DFT results

According to LDA, tetragonal InAlB2As4 in I-42m, tetragonal has an effective mass of electrons of 0.23 m_e. At the r²SCAN level, pyrochlore Sc2Si2O7 (+6.75% shear deformation between [001] and [110]) shows an effective mass of electrons of 2.23 m_e. According to PBEsol, a two-dimensional (2D) nanosheet of BiOI (biaxially strained in plane by +1.5%) has an effective mass of electrons of 0.18 m_e. At the r²SCAN level, tetragonal ZnSn3O4 in I4mm, tetragonal shows an effective mass of electrons of 0.33 m_e. According to LDA, rhombohedral C3H12InN in R3m, rhombohedral (3 GPa) has an effective mass of electrons of 2.06 m_e. According to HSE06, orthorhombic Zn3SeTe2 in C222, orthorhombic has an effective mass of electrons of 0.10 m_e. According to vdW-DF-cx, Cd4Se3Te in Cm (+1.2% biaxial strain in the (100) plane) has an effective mass of electrons of 0.06 m_e. At the vdW-DF3-opt1 level, C4H8N2O3 in P21 (at 3 GPa) shows an effective mass of electrons of 2.70 m_e. At the r²SCAN level, orthorhombic Cd3Be2S5 in Imm2, orthorhombic shows an effective mass of electrons of 0.24 m_e. At the r2SCAN+rVV10 level, orthorhombic FrCsMnF5 in Pmmm, orthorhombic (in the FrRbMnF5 lattice) (remark: doubtful) shows an effective mass of electrons of 7.01 m_e. At the r2SCAN+D3(BJ)-ATM level, hexaiodobenzene (C6I6) ((001)-plane biaxial strain: -2.25%) shows an effective mass of electrons of 0.62 m_e. At the optB88-vdW level, C4Cl6Ge2O4Ru in P21/c (at 1 GPa) (remark: doubtful) shows an effective mass of electrons of 4.06 m_e. At the r²SCAN level, rhombohedral CS14 in R-3m, rhombohedral (ε_biax = +3% in the (0001) plane, all other strains zero) shows an effective mass of electrons of 0.76 m_e. At the PBEsol level, orthorhombic ordered GeSe0.5Te0.5 in Pmn2_1, orthorhombic shows an effective mass of electrons of 0.32 m_e. According to r2SCAN+rVV10, orthorhombic PtSeO4 in Cmcm, orthorhombic has an effective mass of electrons of 0.50 m_e. At the r²SCAN level, rhombohedral Mg4Hg3Se3Te4 in R3m, rhombohedral shows an effective mass of electrons of 0.09 m_e.